Sn$_4$Ge$_4$SSe$_7$ in Pm
functional: r2SCAN0
calculated largest energy gap near the Fermi level: 1.785 eV
calculated energy separation between the highest filled and lowest empty states: 1.785 eV

KH2CoPO5 in Pmn21
functional: PBEsol+DMFT
largest persistent d-electron local moment in the paramagnet: 2.884 Bohr magnetons
max. instantaneous d moment: 2.904 Bohr magnetons

Eu$_2$GeAs$_2$ in Cmc2$_1$
functional: HSE06
magnetic moment per atom: 2.8 μB per atom

HfTi$_2$Ru$_2$NiGa$_2$Al in Amm2
functional: AM05
density of states within about 0.4 eV of the Fermi energy: 0.613 states/eV per atom

RhSbSe$_4$ in C2/m
functional: N12
direction-averaged hole mass m$_h$ (harmonic mean): 0.349 mₑ

Al$_4$P$_3$N in Pm$\bar{3}$m
functional: GGA-PBEsol
cell volume per atom: 14 Å3/atom

Mg$_5$Zn in R32
functional: r²SCAN
cell volume per atom: 21 Å3/atom

Ba$_2$Au$_2$Sn (010) surface in Immm, 12.8-Å-thick slab
functional: HSE06
calculated band gap: 0.0 eV

BaLaNiRuO$_6$ (100) surface in I$\bar{4}$, 5.5-Å-thick slab
functional: r²SCAN
remark: doubtful: the run may have ended in a false, metastable or unconverged electronic or spin state
largest local magnetic moment (spin contribution): 1.498 Bohr magnetons

ordered CdS$_{0.2}$Se$_{0.8}$ (100) surface in I$\bar{4}$m2, 4.3-Å-thick slab
functional: PET-MAD-S 1.6 (machine-learned potential)
surface formation energy: 0.3 J m-2

MoMnFeGa in F-43m, Sn substituting for Ga, 1 in 8
functional: r²SCAN
lattice parameter a: 5.845 angstrom
⟨d⟩ from the doped site to its 8 NNs: 2.579 angstrom
atomic volume change ΔΩ/Ω$_0$: 1.483 %

ZrTiSe$_2$Te$_2$ in P2/m
functional: r2SCAN+SOC
calculated band gap: 0.0 eV

CrRhAs in P-62m
functional: AM05
remark: not the ground state
magnetic moment per atom: 1.2 μB per atom

La$_4$InCl$_5$ in P$\bar{1}$, Cl$_{\mathrm{i}}^{0}$, calculated in a cell of 30 atoms
functional: r²SCAN
density of states within about 0.4 eV of the Fermi energy: 0.450 states/eV per atom

η2-AlCu, Ni$_{\mathrm{Cu}}$ (site 2 of 3), 1 of 15 replaced
functional: r²SCAN
lattice parameter a: 11.95 angstrom
unit cell dimension b: 4.055 angstrom
c: 6.831 angstrom
⟨d⟩ from the doped site to its 11 NNs: 2.550 angstrom
atomic volume change ΔΩ/Ω$_0$: -0.545 %

tetragonal Tl2PtCl4Br2 (101) surface in I4/mmm, slab thickness = 17.1 Å
functional: HSE06
surface formation energy: 0.0 J m-2